First-principles data

| Formula | Space group | Functional | Remark | Total magnetic moment per atom [μB/atom] |
|---|---|---|---|---|
| LaMnSbO | P4/nmm | DFT (r2SCAN) | - | 0.00 |
| CrVO4-type indium phosphate | - | B3LYP | - | 0.00 |
| Cu<sub>5</sub>ZnP | P4/mmm | DFT (r2SCAN) | - | 0.00 |
| La2Rh | R-3m | DFT (r2SCAN) | the magnetic order is undecided | 0.14 |
| Ba<sub>3</sub>SrMo<sub>4</sub>O<sub>16</sub> | P1 | r²SCAN+U | - | 0.00 |
| HfNi2B2 | C2/c | DFT (r2SCAN) | - | 0.00 |
| Gd3GaO | Pm-3m | DFT (r2SCAN) | - | 0.00 |
| LiSc<sub>2</sub>O<sub>3</sub> | Immm | DFT (r2SCAN) | - | 0.00 |
| Mg<sub>2</sub>HgSe<sub>3</sub> | Cmc2<sub>1</sub> | HSEsol | - | 0.00 |
| PtCu<sub>7</sub> | Fm-3m | DFT (r2SCAN) | - | 0.00 |
| KAgZrTe3 | Cmcm | DFT (r2SCAN) | - | 0.00 |
| Li<sub>3</sub>ZnAl<sub>2</sub> | I4<sub>1</sub>/amd | DFT (r2SCAN) | - | 0.00 |
| Sr<sub>6</sub>Nb<sub>2</sub>O<sub>11</sub> | P1 | r²SCAN+rVV10 | - | 0.00 |
| ZnBe<sub>3</sub>Se<sub>4</sub> | P-43m | r²SCAN+rVV10 | - | 0.00 |
| Zr2TcRu | Fm-3m | DFT (r2SCAN) | - | 0.00 |
| MnOs | P-6m2 | DFT (r2SCAN) | - | 0.00 |